Simulation summary

We ran r²SCAN on Pd9Zn9Si2 [P21/c] and found that its ΔE_f is -0.5 eV/atom. We ran r²SCAN on CoRu7 [P-6m2] and found that its ΔE_f is 0.1 eV/atom. When K4Nb20WO55 [P4/m] is calculated with r²SCAN, the ΔE_f is -2.8 eV/atom. When Ag2B4O7 [P31m] (spin-unpolarized) is calculated with r²SCAN, the ΔE_f is -1.9 eV/atom. When ordered InTe0.5S0.5 [R3m] is calculated with r²SCAN, the ΔE_f is -0.5 eV/atom. We ran r²SCAN on Hf2Mo2SiO12 [Pbcn] and found that its ΔE_f is -2.8 eV/atom. When CdSn2As2 [R-3m] is calculated with r2SCAN+rVV10, the ΔE_f is -0.1 eV/atom. We ran r²SCAN on LiCa2CeSeS3 [Amm2] and found that its ΔE_f is -2.2 eV/atom. When CsMg2BiTe [Pnma] is calculated with HSE06+D3, the ΔE_f is -0.8 eV/atom. When NaSr6Ni8Ir2Zn3Si2 [P21/m] is calculated with r2SCAN+rVV10, the ΔE_f is -0.3 eV/atom. When SrCa(CO3)2 [Pmc21] is calculated with r²SCAN, the ΔE_f is -2.4 eV/atom. We ran r²SCAN on ZnAlAsS [Pmn2_1] and found that its ΔE_f is -0.8 eV/atom. We ran r²SCAN on LuY2BiO7 [Cmcm] and found that its ΔE_f is -2.9 eV/atom. When CaLuHfO3N [Pnma] is calculated with PBE0, the ΔE_f is -3.0 eV/atom. When BaCu2GeSe2S2 [P3_121] is calculated with r²SCAN, the ΔE_f is -0.9 eV/atom. We ran r2SCAN+rVV10 on PbSn2GeTe4 [R3m] and found that its ΔE_f is -0.3 eV/atom.